Computed values

crystal	system	method	remark	result
bare (111) face of copper	reaction Cu-[C4H11Si]* + HfCl4 → Cu-HfCl3* + [C4H11Si]Cl at a full inhibitor layer of butylsilane (bound by SiH3(nBu) → SiC4H11* + ½ H2; 6.1 per nm²), 1.48 nm² cell, gas at 10 Pa	transition-state theory on r²SCAN+rVV10	not checked against measurements; a surface atom is drawn up, over an unknown barrier; from a constrained structure, not a true saddle; with estimated vibrations	log10(A / s⁻¹) for the reaction from the adsorbed state at 250 °C 12.7; log10 of the forward rate constant from the adsorbed state (s⁻¹) at 250 °C -51.6
a-HfO2 with a surface OH coverage of 6.7 per nm²	(cyclopentadienyl)trimethoxohafnium adsorbed on a full inhibitor layer of (dimethylamino)trimethylsilane (bound by SiMe3(NMe2) + H* → SiC3H9* + C2H7N; 2.5 per nm²), less one molecule per cell,, 1.19 nm² cell, gas at 10 Pa	transition-state theory on HSE06-D3(BJ)//r²SCAN+rVV10	not checked against measurements; one patch of a glass that a learned potential made; with estimated vibrations	common logarithm of the fraction of sites occupied by the intact molecule at equilibrium at 250 °C, disregarding reactions -3.4